Simulation summary

| Crystal | Space group | System | Method | Result |
|---|---|---|---|---|
| MoS₂ | - | Mo PKA, 2H phase, S coordination 6, 150 atoms, 0 K, r2SCAN+rVV10 a and c, recoil ~3° from the direction opposite one bond, 42° from the nearest bond, polar angle 47° from c, impact parameter 1.3 Å relative to the S atom 3.8 Å ahead, one trajectory, recoil energy 27.1 eV | r²SCAN molecular dynamics | time of maximum potential energy 157.4 fs; distance between the recoiling atom and its original site at the time of maximum PE 4.60 Å; minimum Mo–Mo pair separation r_min attained in the simulation box 2.46 Å; shortest Mo-S interatomic distance in the supercell during the trajectory 1.92 Å; minimum S–S pair separation r_min attained in the simulation box 2.24 Å |
| InGaAs2 | - | recoiling In atom, CuAu-ordered zinc blende structure, bonded to 4 As, 144-atom cell at 0 K, kicked about 3° off [100], 56° from pointing at a bonded neighbour, on a line that passes 1.9 Å from the As atom 4.5 Å ahead, one trajectory after a recoil of 18.8 eV | r²SCAN molecular dynamics | time of maximum potential energy 219.3 fs; distance between the recoiling atom and its original site at the time of maximum PE 4.02 Å; minimum As–As pair separation r_min attained in the simulation box 2.88 Å; shortest As-Ga interatomic distance in the supercell during the trajectory 2.14 Å; shortest As-In interatomic distance in the supercell during the trajectory 2.22 Å; minimum Ga–Ga pair separation r_min attained in the simulation box 3.51 Å |
| AlAs | F4̄3m, #216 | Al PKA, one 10.9 eV recoil event along [-1 1 0.2] in a 144-atom cell at 0 K, 4-fold coordinated by As, launched 43° from the vector to a bonded neighbour, initial line of flight passing 0.6 Å from the Al atom 4.0 Å ahead | r²SCAN molecular dynamics | time of maximum potential energy 139.4 fs; distance between the recoiling atom and its original site at the time of maximum PE 4.87 Å; minimum Al–Al pair separation r_min attained in the simulation box 2.46 Å; shortest Al-As interatomic distance in the supercell during the trajectory 1.93 Å; minimum As–As pair separation r_min attained in the simulation box 3.08 Å |